{"compound": "trigonal NiCuAl2", "space_group": "P3m1, #156", "method": "r²SCAN", "E_f [eV atom⁻¹]": -0.1}
{"compound": "orthorhombic CaYCuSe3", "space_group": "Cmcm, #63", "method": "PET-OMat-S (machine-learned potential)", "remark": "without LO-TO splitting", "highest-frequency Γ mode without LO–TO splitting [1/cm]": 208}
{"compound": "A15 V3Al", "method": "HSE12", "density of states within about 0.2 eV of the Fermi energy [states/eV per atom]": 0.543, "spin polarization near E_F [%]": -63.39, "largest atomic spin magnetic moment [Bohr magnetons]": 0.534}
{"compound": "hexagonal KLuPo2", "space_group": "P6_3/mmc, #194", "method": "r²SCAN", "atomic volume [Å3/atom]": 37}
{"compound": "monoclinic Be4Si3CN8", "space_group": "C2, #5", "system": "-2.4% uniaxial deformation along [001]", "method": "r²SCAN", "atomic volume [Å3/atom]": 8}
{"compound": "Ga3NP2", "space_group": "I-4m2", "system": "-3% uniaxial strain along [001]", "method": "LDA", "calculated lowest direct bandgap [eV]": 0.404}
{"compound": "trigonal SrCdS2O8", "space_group": "P-3m1, #164", "method": "MACE-MPA-0 (machine-learned potential)", "bulk modulus B_0 [GPa]": 56}
{"compound": "Ta2WZrSe8", "space_group": "P3m1", "method": "rVV10", "E_f [eV atom⁻¹]": -0.7}